Compound & Symmetry & Functional & Result \\
\hline
Be2HfZrTe2 & P21/m & r²SCAN+rVV10 & net magnetization 0.0 μ_B/atom \\
Mn10Si9BN20 & I-4 & DFT-r2SCAN & shear modulus 103 GPa; elastic modulus 264 GPa \\
LiRh3O6 & C2/m & DFT-r2SCAN & ΔEf -1.0 eV/atom \\
ZnCo2F6 & P42/mnm & DFT-HSE06 & highest magnetic moment on any atom 2.66 μ_B; μ_0M_s 0.00 T; energy advantage of parallel spin alignment over the best alternative arrangement -7 meV per magnetic atom \\